hybrid DFT (HSE06) gives Co2HfSi2 (I4/mmm) (+1.5% biaxial strain in the (100) plane) a volume per atom of 13.2 Å^3/atom.
PET-OMat-S (machine-learned potential) gives Sc2InAlN4 (P2/m) a volume per atom of 11.2 Å^3/atom.